When SbNb2AsO10 (Pm, #6) (+1.2% equibiaxial strain in (001)) is calculated with r2SCAN, the distance from As to its farthest first-shell neighbor is 2.115 Å and the strain perpendicular to the (001) plane is -0.469 %.